{"formula": "PtTe5", "sg": "P2/m, #10", "case": "(100) surface, d_slab = 5.1 Å", "xc": "DFT-LDA", "remark": "doubtful: it includes the strain energy of another functional's geometry", "surface energy γ [J/m^2]": 0.45}
{"formula": "AuAg3In", "sg": "R3m", "case": "(11-20) surface, 5.9 Å film", "xc": "r²SCAN", "surface energy γ [J/m^2]": 0.77}
{"formula": "CaGeO3", "sg": "R-3", "case": "(11-20) surface, 7.7 Å film", "xc": "DFT-LDA", "remark": "doubtful: it includes the strain energy of another functional's geometry", "surface energy γ [J/m^2]": 1.25}
{"formula": "NiHfGe", "sg": "P6_3mc, #186", "case": "(10-10) surface, d_slab = 14.0 Å", "xc": "BEEF-vdW", "remark": "doubtful: it includes the strain energy of another functional's geometry", "surface energy γ [J/m^2]": 2.12}
{"formula": "AlV8Ge2", "sg": "C2/m, #12", "case": "(110) surface, d_slab = 7.9 Å", "xc": "GGA-PBEsol", "surface energy γ [J/m^2]": 2.80}
{"formula": "Nb4TaCN4", "sg": "I4mm, #107", "case": "(110) surface, d_slab = 8.8 Å", "xc": "GGA-PBEsol", "surface energy γ [J/m^2]": 1.44}
{"formula": "BaIr", "sg": "P63/mmc", "case": "(11-20) surface, 10.5 Å film", "xc": "r²SCAN", "remark": "doubtful", "surface energy γ [J/m^2]": 0.78}
{"formula": "Sc5MgSe6", "sg": "C2/m, #12", "case": "(010) surface, d_slab = 17.2 Å", "xc": "r²SCAN", "surface energy γ [J/m^2]": 0.90}